First-principles data

formula & symmetry & system & theory & remark & work function [eV] \\
\hline
Sc4InAl & P-6m2 & (11-20) surface, 7.4 Å film & DFT (PBEsol) & - & 3.88 \\
gallium monoxide & P41212, tetragonal & (001) surface plane, t_film = 11.2 Å & vdW-DF & - & 5.26 \\
LaNiP2Rh & P4/nmm, tetragonal & (100) surface plane, t_film = 8.1 Å & DFT (PBEsol) & - & 4.02 \\
NbW2 & Cmmm, orthorhombic & (100) surface plane, t_film = 8.0 Å & hybrid DFT (HSE06) & - & 4.09 \\
α-hafnium diantimonide & - & (010) surface plane, t_film = 18.7 Å & SG4 & - & 4.67 \\
CoV5 & Cmmm, orthorhombic & (010) surface plane, t_film = 6.1 Å & hybrid DFT (HSE06) & - & 4.98 \\
Zr3Ti2N5 & I4/mmm & (110) surface, 8.9 Å film & HSE03 & - & 2.00 \\
La3N6Ti2 & I4/mmm, tetragonal & (101) surface plane, t_film = 3.9 Å & HISS & - & 4.58 \\
Nb2W4Mo3 & P-3m1 & (10-10) surface, 7.8 Å film & BLYP & - & 3.75 \\
Sc5C & R-3m & (11-20) surface, 4.9 Å film & hybrid DFT (HSE06) & - & 3.18 \\
CHf3N4Zr2 & I4mm, tetragonal & (110) surface plane, t_film = 6.8 Å & DFT (PBEsol) & - & 2.53 \\
AgPtY & Cmcm, orthorhombic & (010) surface plane, t_film = 14.3 Å & DFT (r2SCAN) & - & 2.64 \\
InPt2U2 & P4/mbm, tetragonal & (100) surface plane, t_film = 7.7 Å & hybrid DFT (HSE06) & not the ground state & 3.23 \\
GaMgRu & - & (110)-cut slab, approx. thickness 14 Å, Al instead of the outermost Ga & HISS & - & 4.32 \\
AgMgPdY & F-43m, cubic & (110) surface plane, t_film = 21.6 Å & hybrid DFT (HSE06) & - & 3.30 \\
MgNi3 & P63/mmc, hexagonal & (10-10) surface plane, t_film = 8.9 Å & DFT (r2SCAN) & - & 3.87 \\
In5TaTi6 & Cmmm, orthorhombic & (010) surface plane, t_film = 19.7 Å & OFR2 & - & 4.26 \\
AuGa & Pnma, orthorhombic & (100) surface plane, t_film = 6.1 Å & PBEsol+D3 & - & 4.43 \\
CePdAl3 & I4mm & (100) surface, 8.5 Å film & DFT (PBEsol) & - & 4.09 \\
Nb8Pt & - & (110) film, about 14 Å thick & vdW-DF-cx & - & 4.24 \\
Al6NiZn2 & P-62m, hexagonal & (10-10) surface plane, t_film = 11.9 Å & MGGAC & - & 4.60 \\
PtNi2Al3 & P-3m1 & (10-10) surface, 7.2 Å film & TM & - & 4.58 \\
CoSe2 & P-3m1 & sheet, 2 layers & DFT (r2SCAN) & - & 5.72 \\
Sc4HfCu5 & P4/mmm & (110) surface, 9.0 Å film & hybrid DFT (HSE06) & - & 3.72 \\
ordered Ba0.5Sr1.5Zn & P4mm, tetragonal & (110) surface plane, t_film = 8.3 Å & r²SCAN+SOC & - & 2.66 \\
Au2Ca2La & - & (101)-cut slab, thickness t ≈ 8 Å (ordered-cell indices), Mg substitution at the outermost Ca sites & HSE12s & - & 3.09 \\
CaRuSn & - & (100) film, about 9 Å thick (on the ordered crystal's own axes), with Y for the outermost Ca & HISS & - & 3.86 \\
CoNiPd & C2/m, monoclinic & (100) surface plane, t_film = 21.3 Å & DFT (r2SCAN) & - & 4.58 \\
Ti3W4 & Fmm2, orthorhombic & (010) surface plane, t_film = 11.3 Å & r²SCAN+rVV10 & - & 4.76 \\
BaIn3Mg & - & (100)-cut slab, approx. thickness 7 Å, Ga instead of the outermost In & DFT (LDA) & - & 2.96 \\
Ir3Rh5 & P4/mmm, tetragonal & (110) surface plane, t_film = 9.5 Å & DFT (r2SCAN) & - & 5.31 \\
BiInPt2Ti2 & I-42d, tetragonal & (110) surface plane, t_film = 8.8 Å & DFT (PBEsol) & - & 4.17 \\